{"formula": "HF-dosed m-HfO2(-111), initially clean, at an uptake of 0.8 HF nm⁻²", "case": "1.31 nm² cell", "xc": "r2SCAN+rVV10", "remark": "a rebuilt layer, which a real surface needn't reach; from a provisional projection", "mean F-Hf ICOHP for added F bonded to 2 Hf [eV]": -3.81, "average F–Hf ICOBI of added F atoms coordinated to 2 Hf": 0.39}
{"formula": "beta-Si3N4", "sg": "P63/m", "case": "C on Si's site, charge 0, atom: N with 1 C at 1.52 Å and 2 Si at 1.76 to 1.77 Å, 1.5 Å from the defect", "xc": "HSE06 ΔSCF on r2SCAN geometries", "remark": "such values missed their lab check", "nitrogen 1s core-electron binding energy minus its value at the same site in the defect-free lattice [eV]": 0.57, "N 1s binding energy minus its site-averaged value in the defect-free lattice [eV]": 0.26}
{"formula": "otherwise H-terminated Si(001)-(2×1)", "case": "reaction AsH3(g) → AsH2* + H* (dissociative adsorption) at the two atoms of one dimer (bare Si and bare Si), 2.36 nm² cell", "xc": "transition-state theory on rev-vdW-DF2//r2SCAN+rVV10", "remark": "r2SCAN+rVV10 missed its lab check on barriers", "base-10 logarithm of the per-site rate (s⁻¹, per free site) of barrier crossing from the gas at 1 Torr and 400 °C": 3.9, "base-10 logarithm of the per-site rate (s⁻¹, per free site) of barrier crossing from the gas at 1 Torr and 600 °C": 3.6, "base-10 logarithm of the per-site rate (s⁻¹, per free site) of barrier crossing from the gas at 1 Torr and 800 °C": 3.5, "base-10 logarithm of the per-site rate (s⁻¹, per free site) of barrier crossing from the gas at 1 Torr and 1000 °C": 3.4, "log10 of the surface reaction rate constant in s⁻¹, starting from the adsorbed state, at 400 °C": 9.7, "log10 of the surface reaction rate constant in s⁻¹, starting from the adsorbed state, at 600 °C": 10.3}
{"formula": "Mg–As pair (neutral atoms, isolated)", "case": "lowest electronic state found, relative to the separate atoms", "xc": "scalar-relativistic LDA", "remark": "not checked against measurements", "energy relative to the separated atoms at R = 0.5 Å [eV]": 793.6, "energy relative to the separated atoms at R = 0.6 Å [eV]": 465.1, "energy relative to the separated atoms at R = 0.7 Å [eV]": 272.6, "energy relative to the separated atoms at R = 0.8 Å [eV]": 161.5, "energy relative to the separated atoms at R = 0.9 Å [eV]": 99.24, "energy relative to the separated atoms at R = 1 Å [eV]": 63.65}
{"formula": "gas-phase dissociative electron attachment e⁻ + HfCl4(NCMe) → HfCl3(NCMe) + Cl⁻", "case": "NCMe: acetonitrile", "xc": "ωB97M-V//ωB97X-D3(BJ)", "remark": "not checked against measurements", "thermochemical reaction threshold ΔE(0 K) [eV]": 1.18}
{"formula": "gas-phase reaction ZrCl3(hfac) → ZrCl3 + hfac", "case": "hfac: hexafluoroacetylacetonato", "xc": "a collision-limit estimate on ωB97M(2)//PBE0-D3(BJ)", "remark": "not checked against measurements", "log10 of an upper bound on the high-pressure rate constant in s⁻¹ at 200 °C": -34.0, "log10 of an upper bound on the high-pressure rate constant in s⁻¹ at 300 °C": -24.4, "log10 of an upper bound on the high-pressure rate constant in s⁻¹ at 400 °C": -17.7}
{"formula": "aqueous conversion of [Hf(HPO4)(OH)4(H2O)]²⁻ (octahedral, singlet, ligand bound by 1 phosphoryl O, protonated at phosphoryl O) to [Hf(H2PO4)(OH)5]²⁻ (octahedral, singlet, ligand bound by 1 phosphoryl O, protonated at phosphoryl O ×2)", "case": "balanced by liquid water; ligand, in any protonation state: phosphate", "xc": "PBE0-D3(BJ)/SMD//B3LYP-D4 with no outer waters", "remark": "not checked against measurements", "ΔG⦵ at 25 °C [kJ/mol]": 8.8}
{"formula": "aqueous conversion of [Ce(C2H4NO2)(H2O)7]²⁺ (capped square antiprismatic, doublet, ligand bound by 2 carboxyl O) to [Ce(C2H4NO2)(H2O)7]²⁺ (square antiprismatic, doublet, ligand bound by 1 carboxyl O)", "case": "ligand, in any protonation state: glycinate", "xc": "ωB97M-V/SMD//B3LYP-D4 with 12 explicit outer waters and a learned potential's vibrations", "remark": "not checked against measurements; unsure by about 10 kJ/mol", "ΔG⦵ at 25 °C [kJ/mol]": 22.0}